Simulation summary

- a free-standing (110) film of 8 cation layers cut from polar orthorhombic (Pca21) HfO2, polar axis c, at +1.5% biaxial strain, bare: one-shot HSE06 on r²SCAN+rVV10 orbitals and geometries (remark: not checked against measurements; the k-mesh can miss a band edge) E$_{vac}$ − E$_{VBM}$ averaged over both surfaces 6.75 eV, E$_{vac}$ − E$_{CBM}$ averaged over both faces 1.42 eV, calculated bandgap energy (counting any surface states) 5.34 eV
- freestanding (110)-oriented tetragonal ZrO$_{2}$ (P42/nmc) thin film with a thickness of 4 cation layers, orientation given in the axes of a 3.6 × 3.6 × 5.2 Å cell, both faces clean, constrained to its original symmetry: HSE06 on r²SCAN+rVV10 geometries (remark: not checked against measurements; keeps its phase only while its symmetry is held; the k-mesh can miss a band edge) E$_{vac}$ − E$_{VBM}$ averaged over both surfaces 8.07 eV, E$_{vac}$ − E$_{CBM}$ averaged over both faces 3.49 eV, calculated bandgap energy (counting any surface states) 4.58 eV
- freestanding (001)-oriented Hf$_{0.5}$Zr$_{0.5}$O$_{2}$ thin film 4 cation layers thick, cut from the ferroelectric orthorhombic Pca2_1 phase, 2 O removed per 26 Å² on each side and 2 F added for each one removed, polar axis along [001], Hf and Zr on alternating planes, faces identified by the as-cut polarization: r²SCAN+rVV10 (remark: not checked against measurements; the film left that phase as it relaxed, and what it became depends on the search; the k-mesh can miss a band edge) ionisation energy E$_{I}$ on the P+ side 7.85 eV, IE of the P⁻ face 7.85 eV, depth of the conduction band minimum below the vacuum level of the positive polar face 3.26 eV, electron affinity (EA) on the face with negative polarisation charge 3.26 eV, calculated bandgap energy (counting any surface states) 4.59 eV
- freestanding (101)-oriented rutile TiO$_{2}$ (P42/mnm) film 6 cation layers thick, 1 adsorbed NH$_{3}$ per face in a 2×1 cell (50 Å²): one-shot HSE06 on r²SCAN+rVV10 orbitals and geometries (remark: this method missed its lab check; sensitive to the arrangement of H; the k-mesh can miss a band edge) ionisation potential from the bulk valence band maximum averaged over the two faces 6.29 eV